Simulation summary

DD-RSH-CAM predicts that an iron substitutional on aluminum (Fe_Al) in cubic ordered In0.25Al0.75As [No. 215] (chemically ordered alloy) (remark: this method missed its lab check) has a maximum stable charge state, q_max of 0.00 e and a lowest stable defect charge state of -1 e. HSE gives a lead substitutional on barium (Pb_Ba) in rhombohedral barium titanate [No. 160] (remark: a further charge may be stable) a maximum stable charge state, q_max of 2 e and a lowest stable defect charge state of 0.00 e. DD-RSH-CAM predicts that a silver substitutional on boron (Ag_B) in zincblende boron phosphide (remark: a charge may not be stable) has a maximum stable charge state, q_max of 2 e. r2SCAN with HSE06 band edges predicts that C on In's site in InAlP2 [P-4m2] (remark: this method missed its lab check) has a maximum stable charge state, q_max of 1 e and a lowest stable defect charge state of -1 e. r2SCAN with HSE06 band edges predicts that a palladium substitutional on hafnium (Pd_Hf) in ordered Hf0.5Zr0.5O2 [No. 65] (remark: a further charge may be stable) has a maximum stable charge state, q_max of 0.00 e and a lowest stable defect charge state of -4 e. r2SCAN with HSE06 band edges predicts that a barium substitutional on gallium (Ba_Ga) in cubic ordered Ga0.25Al0.75P [No. 215] (chemically ordered alloy) (remark: this method missed its lab check) has a maximum stable charge state, q_max of 1 e and a lowest stable defect charge state of -1 e. r2SCAN+rVV10 with HSE06 band edges predicts that an iodine substitutional on antimony (I_Sb) in zincblende gallium antimonide [No. 216] has a maximum stable charge state, q_max of 2 e and a lowest stable defect charge state of 0.00 e. r2SCAN with HSE06 band edges gives a sodium interstitial defect (Na_i) in zincblende zinc sulfide [No. 216] (remark: a lower state may be missing) a maximum stable charge state, q_max of 1 e and a lowest stable defect charge state of 0.00 e.